First-principles data

GaMgCo2Ir2Ti2 [P-4m2, tetragonal]; DFT-r2SCAN; C13: 147.2 GPa; C33: 246.8 GPa; C44: 114.5 GPa; maximum site-projected spin moment: 1.138 Bohr magnetons; Poisson's ratio νH in the Hill approximation: 0.302; polycrystalline longitudinal sound velocity: 5.288 km s⁻¹
L10 IrV; BLYP; C13: 187.8 GPa; C33: 384.0 GPa; C44: 116.8 GPa; Poisson's ratio νH in the Hill approximation: 0.321; polycrystalline longitudinal sound velocity: 5.183 km s⁻¹; S-wave velocity of the polycrystalline material: 2.660 km s⁻¹
YbRbSe2 [P6_3/mmc, hexagonal]; DFT-PBEsol; C13: 23.17 GPa; C33: 75.00 GPa; C44: 25.11 GPa; Poisson's ratio νH in the Hill approximation: 0.244; polycrystalline longitudinal sound velocity: 3.509 km s⁻¹; S-wave velocity of the polycrystalline material: 2.041 km s⁻¹
Cu2SrS2 [I4/mmm, tetragonal]; optB88-vdW; C13: 49.08 GPa; C33: 131.8 GPa; C44: 18.86 GPa; Poisson's ratio νH in the Hill approximation: 0.327; polycrystalline longitudinal sound velocity: 4.714 km s⁻¹; S-wave velocity of the polycrystalline material: 2.389 km s⁻¹